r²SCAN gives Y4HfPt5 (P4/mmm) a ρ_calc of 12.18 g/cm3, a mean nearest-neighbour (NN) spacing of 2.944 Å, a lattice parameter a of 3.434 Å, a cell length c of 17.45 Å and a first-shell ⟨d⟩ at the Pt site of 3.164 Å.

GGA-PBEsol gives Li₇Nb₁₂N₂₄ (P-1) a ρ_calc of 4.888 g/cm3, a mean nearest-neighbour (NN) spacing of 1.920 Å, a lattice parameter a of 5.260 Å, a b-axis length of 9.246 Å, a cell length c of 10.69 Å and a first-shell ⟨d⟩ at the N site of 2.139 Å.

GGA-PBEsol predicts that Na₂HgSiS₃Se (Cm) has a ρ_calc of 4.059 g/cm3, a mean nearest-neighbour (NN) spacing of 2.362 Å, a lattice parameter a of 7.637 Å, a b-axis length of 7.716 Å, a cell length c of 6.631 Å and a β (conventional cell) of 109.7 degrees.

r²SCAN gives CoPdGeSi₃ (R3m) a ρ_calc of 6.107 g/cm3, a mean nearest-neighbour (NN) spacing of 2.325 Å, a lattice parameter a of 3.842 Å, a cell length c of 20.57 Å and a ⟨dNN⟩ (Pd site, 8-fold coordination) of 2.541 Å.

HSE predicts that In₂Ga₂B₄AsP₇ (P1) (26% unlike-species pairs, P1 ordering) has a ρ_calc of 4.364 g/cm3, a mean nearest-neighbour (NN) spacing of 2.109 Å, a lattice parameter a of 6.169 Å, a b-axis length of 7.102 Å and a cell length c of 7.369 Å.

r²SCAN gives Pb4HgS3Se2 (I4mm) a ρ_calc of 7.965 g/cm3, a mean nearest-neighbour (NN) spacing of 2.869 Å, a lattice parameter a of 4.241 Å, a cell length c of 29.76 Å and a ⟨dNN⟩ (Hg site, 6-fold coordination) of 2.939 Å.

GGA-PBEsol predicts that Mg₃Cd₂ZnSe₆ (P3m1) has a ρ_calc of 4.412 g/cm3, a mean nearest-neighbour (NN) spacing of 2.555 Å, a lattice parameter a of 4.204 Å, a cell length c of 20.58 Å and a ⟨dNN⟩ (Se site, 4-fold coordination) of 2.575 Å.

r²SCAN gives ZnCu₃O₄ (Pm-3n) a ρ_calc of 6.622 g/cm3, a mean nearest-neighbour (NN) spacing of 1.975 Å, a lattice parameter a of 5.434 Å and a ⟨dNN⟩ (Zn site, 8-fold coordination) of 2.353 Å.

HSE gives LiAlS2 (R-3m) a ρ_calc of 2.105 g/cm3, a mean nearest-neighbour (NN) spacing of 2.287 Å, a lattice parameter a of 3.556 Å, a cell length c of 21.18 Å and a ⟨dNN⟩ (Li site, 2-fold coordination) of 2.240 Å.

rev-vdW-DF2 gives ReNbS₄ (R3m) a ρ_calc of 6.274 g/cm3, a mean nearest-neighbour (NN) spacing of 2.435 Å, a lattice parameter a of 3.284 Å, a cell length c of 34.63 Å and a ⟨dNN⟩ (Nb site, 6-fold coordination) of 2.466 Å.

r²SCAN predicts that Li2GeO3 (Imm2) has a ρ_calc of 3.569 g/cm3, a mean nearest-neighbour (NN) spacing of 1.802 Å, a lattice parameter a of 3.011 Å, a b-axis length of 9.452 Å, a cell length c of 4.398 Å and a ⟨dNN⟩ (Li site, 3-fold coordination) of 1.911 Å. As measured, Li2GeO3 (Cmc21) has a density of 3.49 g/cm³ (single crystal).

r²SCAN gives LaSrO₂Br (I4mm) a ρ_calc of 4.942 g/cm3, a mean nearest-neighbour (NN) spacing of 2.589 Å, a lattice parameter a of 4.154 Å, a cell length c of 13.18 Å and a ⟨dNN⟩ (Sr site, 4-fold coordination) of 2.419 Å.

r²SCAN+D3(BJ) gives SnF₃Br (Pmmn) a ρ_calc of 4.374 g/cm3, a mean nearest-neighbour (NN) spacing of 2.039 Å, a lattice parameter a of 4.137 Å, a b-axis length of 6.335 Å and a first-shell ⟨d⟩ at the F site of 1.956 Å.

r²SCAN gives Cd₂Pb₃S₃Se₂ (R-3m) a ρ_calc of 7.289 g/cm3, a mean nearest-neighbour (NN) spacing of 2.875 Å, a lattice parameter a of 4.138 Å, a cell length c of 50.72 Å and a ⟨dNN⟩ (Cd site, 6-fold coordination) of 2.824 Å.

r²SCAN gives Lu4CGa2 (I4/mmm) a ρ_calc of 9.234 g/cm3, a mean nearest-neighbour (NN) spacing of 2.493 Å, a lattice parameter a of 4.689 Å, a cell length c of 13.92 Å and a first-shell ⟨d⟩ at the Lu site of 2.355 Å.

GGA-PBEsol predicts that ordered Cs₀.₅Rb₁.₅MgSn (Pm) has a ρ_calc of 3.285 g/cm3, a mean nearest-neighbour (NN) spacing of 3.343 Å, a lattice parameter a of 7.194 Å, a b-axis length of 6.659 Å, a cell length c of 7.365 Å and a β (conventional cell) of 104.6 degrees.

GGA-PBEsol gives NiCo₅Ge₃ (P6₃/mcm) a ρ_calc of 9.379 g/cm3, a mean nearest-neighbour (NN) spacing of 2.349 Å, a lattice parameter a of 6.875 Å, a cell length c of 4.942 Å and a ⟨dNN⟩ (Ni site, 14-fold coordination) of 2.586 Å.

HSE gives BaLuTe2Cl (P4/mmm) a ρ_calc of 5.671 g/cm3, a mean nearest-neighbour (NN) spacing of 2.975 Å, a lattice parameter a of 5.887 Å, a cell length c of 5.094 Å and a ⟨dNN⟩ (Cl site, 2-fold coordination) of 2.547 Å.

r²SCAN gives B20 cobalt monosilicide (P2₁3) a ρ_calc of 6.864 g/cm3, a mean nearest-neighbour (NN) spacing of 2.293 Å, a lattice parameter a of 4.383 Å and a ⟨dNN⟩ (Co site, 13-fold coordination) of 2.509 Å. Experiment gives it a density of 6.6 g/cm³ (cubic) and a = 4.43 Å (cubic).

r²SCAN gives Sn₇SSe₅Te (R3m) a ρ_calc of 5.984 g/cm3, a mean nearest-neighbour (NN) spacing of 2.995 Å, a lattice parameter a of 4.272 Å, a cell length c of 72.97 Å and a ⟨dNN⟩ (Sn site, 6-fold coordination) of 3.018 Å.

r²SCAN predicts that Fe₂Pt₇ (P-62m) has a ρ_calc of 18.32 g/cm3, a mean nearest-neighbour (NN) spacing of 2.648 Å, a lattice parameter a of 7.523 Å, a cell length c of 2.731 Å and a first-shell ⟨d⟩ at the Pt site of 2.784 Å.

r²SCAN gives CdSnTe₂ (P4/mmm) a ρ_calc of 6.720 g/cm3, a mean nearest-neighbour (NN) spacing of 3.107 Å, a lattice parameter a of 4.398 Å, a cell length c of 6.214 Å and a ⟨dNN⟩ (Cd site, 6-fold coordination) of 3.109 Å.

GGA-PBEsol gives Cr4ZrSe8 (P-3m1) (spins alternating (10-10) planes) a ρ_calc of 6.166 g/cm3 and a mean nearest-neighbour (NN) spacing of 2.508 Å.

r²SCAN gives HfHgS₂ (R-3m) a ρ_calc of 7.162 g/cm3, a mean nearest-neighbour (NN) spacing of 2.807 Å, a lattice parameter a of 3.615 Å, a cell length c of 27.23 Å and a ⟨dNN⟩ (Hf site, 6-fold coordination) of 2.538 Å.